Computed values

GAM predicts that the (010) surface plane of In3GaPSb3 (Cm, No. 8) (6.6 Å thick) (remark: doubtful: it includes the strain energy of another functional's geometry) has a surface energy σ of 0.35 J/m2. BLYP predicts that the (110) surface plane of Mg-Hf-Zr-Zn compound MgHfZrZn (P4mm, No. 99) (8.7 Å thick) has an electron work function of 2.70 eV.